DFT results

According to optB86b-vdW on r2SCAN geometries, Rh diffusion via vacancies in Si₂Ti (space group Fddd, no. 70) (Rh substituting for Si with an Si vacancy as the initial state, lowest-energy solute-vacancy complex placing Rh on an Ti site, a < b < c setting) (remark: not checked against measurements; the host rearranges differently round the pair and the lone vacancy) has an Eb(solute–vacancy), with Eb > 0 for attraction of 1.16 eV.
According to HSE06, substitutional Pt on the Mg site in MgO (space group Fm-3m, no. 225) (charge 0, spin 1, about Oh symmetry, nucleus: O with 5 Mg at 2.02 to 2.12 Å and 1 Pt at 2.23 Å, 2.23 Å from the atom with the most spin, mean of 6 alike) has a ¹⁷O principal hyperfine coupling constant (smallest in magnitude) of -28.8 MHz, an intermediate-magnitude principal value of the ¹⁷O hyperfine tensor of -28.8 MHz, a largest-magnitude principal value of the ¹⁷O hyperfine tensor of -56.4 MHz and a core contribution to the ¹⁷O Fermi contact term of 6.82 MHz.